DFT results

r²SCAN+SOC predicts that Cs2F5NbORb (I4mm) (remark: doubtful: a missing or small moment may come from starting with too little spin, or none) has a DOS within ~0.4 eV of EF of 0.281 states/eV per atom. r2SCAN gives the (101) surface of Nb4SiBi2 (I4/mcm) (11.1 Å film) a specific surface energy of 1.64 J m-2. HSE06 predicts that the (001) surface of orthorhombic CsIO4 (film thickness 7.2 Å) has a specific surface energy of 0.09 J m-2. rev-vdW-DF2 gives Cl4NaOTa (C2/m) a minimum optical phonon frequency ω_min at the Γ point (imaginary modes negative) of 19.41 cm^-1.